{"compound": "reaction Al(N(CH3)2)I* → Al(N(CH3)2)* + I* on Al-terminated θ-CuAl2(001)", "method": "RPBE//rev-vdW-DF2", "remark": "the surface itself rearranges", "energy barrier for the surface reaction from the adsorbed initial state [eV]": 0.76}
{"compound": "the reaction Co(Cp)* → Co(cyclo[CCHCHCHCH])* + H* on Si-terminated CoSi2(111) precovered with 2.0 Co(Cp) per nm²", "system": "1.49 nm² cell", "method": "r2SCAN+rVV10//rev-vdW-DF2", "remark": "the same calculation in rev-vdW-DF2 missed its lab check on clean surfaces' barriers; only an estimate, as no saddle converged", "energy barrier for the surface reaction from the adsorbed initial state [eV]": 2.00, "activation barrier for the back reaction starting from separately adsorbed products [eV]": 1.72}
{"compound": "dissociation step *Al(CH2CHCH2)Cl2 → *AlCl2 + *CH2CHCH2 on the (110) facet of CoAl terminated by both Al and Co", "method": "RPBE//rev-vdW-DF2", "remark": "the saddle has no imaginary mode on a rigid slab; the top lies below the separated reactants or products", "energy barrier for the surface reaction from the adsorbed initial state [eV]": -0.02, "apparent activation barrier, referenced to the gas-phase reactant [eV]": -1.51}
{"compound": "the reaction MeCpH* → (MeCp)* + H* on Rh(211)", "system": "MeCpH: 1-methylcyclopentadiene", "method": "rev-vdW-DF2", "remark": "this method missed its lab check", "energy barrier for the surface reaction from the adsorbed initial state [eV]": 0.62, "apparent activation barrier, referenced to the gas-phase reactant [eV]": -2.27}
{"compound": "SiF2N(CH3)2* → N(CH3)2* + SiF2* on Ni-terminated δ-Ni2Si(100) (lattice parameters b < a < c)", "method": "optB88-vdW//rev-vdW-DF2", "remark": "the same calculation in rev-vdW-DF2 missed its lab check", "energy barrier for the surface reaction from the adsorbed initial state [eV]": 1.28}
{"compound": "Si(CH3)2(OC(CF3)(CHC(CF3)(O)))* dissociation to CH3* + Si(CH3)(OC(CF3)(CHC(CF3)(O)))* on the (0001) facet of ruthenium", "method": "optB88-vdW//rev-vdW-DF2", "remark": "the same calculation in rev-vdW-DF2 missed its lab check", "energy barrier for the surface reaction from the adsorbed initial state [eV]": 0.35}
{"compound": "surface step SiCl4(ads) → SiCl3(ads) + Cl(ads) on CsCl-structured RuSi(110) with mixed Ru/Si termination", "method": "rev-vdW-DF2", "remark": "this method missed its lab check; DFT didn't follow the whole path", "energy barrier for the surface reaction from the adsorbed initial state [eV]": 0.64, "apparent activation barrier, referenced to the gas-phase reactant [eV]": 0.22}
{"compound": "the reaction AlCpCl* → Al(Cp)* + Cl* on Al-terminated Al3Ta(110)", "method": "r2SCAN+rVV10//rev-vdW-DF2", "remark": "the same calculation in rev-vdW-DF2 missed its lab check; the top lies below the separated reactants or products", "energy barrier for the surface reaction from the adsorbed initial state [eV]": 0.41}
{"compound": "CH3CHCH2(ads) → CH2CHCH2(ads) + H(ads) on the Ni(111) surface", "method": "optB88-vdW//rev-vdW-DF2", "remark": "the same calculation in rev-vdW-DF2 missed its lab check", "energy barrier for the surface reaction from the adsorbed initial state [eV]": 0.53, "apparent activation barrier, referenced to the gas-phase reactant [eV]": -0.51}
{"compound": "CCCCC* → CCC* + C2* on Si-terminated NiSi2(111)", "method": "r2SCAN+rVV10//rev-vdW-DF2", "remark": "the same calculation in rev-vdW-DF2 missed its lab check; the surface itself rearranges", "energy barrier for the surface reaction from the adsorbed initial state [eV]": 1.35}
{"compound": "CHCHCH* → CHCHC* + H* on N/Ti-terminated TiN(100)", "method": "rev-vdW-DF2", "remark": "this method missed its lab check", "energy barrier for the surface reaction from the adsorbed initial state [eV]": 1.15}
{"compound": "AlF* and CH3CH(CH2)CH3* formation from Al(CH3CH(CH2)CH3)F* on the NiAl(110) surface terminated by aluminum and nickel", "method": "RPBE//rev-vdW-DF2", "energy barrier for the surface reaction from the adsorbed initial state [eV]": 1.10}
{"compound": "CH3OH* dissociation to CH3* + OH* on Si-terminated TiSi2 (C54) (111)", "method": "RPBE//rev-vdW-DF2", "remark": "a structure isn't fully relaxed", "energy barrier for the surface reaction from the adsorbed initial state [eV]": 1.03, "apparent activation barrier, referenced to the gas-phase reactant [eV]": 1.12}
{"compound": "decomposition of adsorbed CH2CCH to adsorbed CHCCH and adsorbed H on the silicon-terminated (10-11) face of hexagonal MoSi2", "method": "RPBE//rev-vdW-DF2", "energy barrier for the surface reaction from the adsorbed initial state [eV]": 0.69}
{"compound": "CCO(ads) → C2(ads) + O(ads) on the Pt(111) surface", "method": "rev-vdW-DF2", "remark": "this method missed its lab check", "energy barrier for the surface reaction from the adsorbed initial state [eV]": 3.83}
{"compound": "surface reaction BHOC(CF3)(CHC(CF3)(O))(ads) → hfac(ads) + BH(ads) on Ir(111)", "system": "hfac: hexafluoroacetylacetonate", "method": "RPBE//rev-vdW-DF2", "energy barrier for the surface reaction from the adsorbed initial state [eV]": 1.00}
{"compound": "the reaction AlI3* → AlI2* + I* on Al/Sc-terminated Al3Sc(111)", "method": "r2SCAN+rVV10//rev-vdW-DF2", "remark": "the same calculation in rev-vdW-DF2 missed its lab check", "energy barrier for the surface reaction from the adsorbed initial state [eV]": 0.18, "apparent activation barrier, referenced to the gas-phase reactant [eV]": -2.35}
{"compound": "SiHCl2(ads) → SiCl2(ads) + H(ads) on the Mo(321) surface", "method": "RPBE//rev-vdW-DF2", "remark": "a reactant or product has no intact minimum; further bonds break past the saddle", "energy barrier for the surface reaction from the adsorbed initial state [eV]": 0.10}
{"compound": "Al(C2H5)F* → AlF* + C2H5* on Al-terminated Al3Ti(110)", "method": "rev-vdW-DF2", "remark": "this method missed its lab check; the top lies below the separated reactants or products", "energy barrier for the surface reaction from the adsorbed initial state [eV]": 0.48}
{"compound": "elementary step Mo(C6H6)* → Mo* + C6H6* on the Si-terminated Mo3Si(110) slab", "method": "optB88-vdW//rev-vdW-DF2", "remark": "the same calculation in rev-vdW-DF2 missed its lab check; a much lower path may exist; DFT didn't follow the whole path", "energy barrier for the surface reaction from the adsorbed initial state [eV]": 2.45}
{"compound": "CH2N(ads) → CH2(ads) + N(ads) on Si-terminated PtSi(011) (axes b < a < c)", "method": "RPBE//rev-vdW-DF2", "remark": "the surface itself rearranges; a much lower path may exist", "energy barrier for the surface reaction from the adsorbed initial state [eV]": 2.44}
{"compound": "the reaction CH3C(CH3)CH3* → CH3C(CH2)CH3* + H* on Si-terminated tetragonal WSi2(112)", "method": "optB88-vdW//rev-vdW-DF2", "remark": "the same calculation in rev-vdW-DF2 missed its lab check", "energy barrier for the surface reaction from the adsorbed initial state [eV]": 1.87}
{"compound": "transfer of one bromine atom from adsorbed Mo(NH2)Br to the Mo/N-terminated β-Mo2N(001) surface to leave adsorbed Mo(NH2)", "method": "r2SCAN+rVV10//rev-vdW-DF2", "remark": "the same calculation in rev-vdW-DF2 missed its lab check; the program warned about an electronic state", "energy barrier for the surface reaction from the adsorbed initial state [eV]": 0.48}
{"compound": "the reaction SiH2N(C(CH3)(NCH(CH3)2))(CH(CH3)2)* → iPr-amd* + SiH2* on Cu(111)", "system": "iPr-amd: N,N'-diisopropylacetamidinate", "method": "r2SCAN+rVV10//rev-vdW-DF2", "remark": "the same calculation in rev-vdW-DF2 missed its lab check", "energy barrier for the surface reaction from the adsorbed initial state [eV]": 0.64}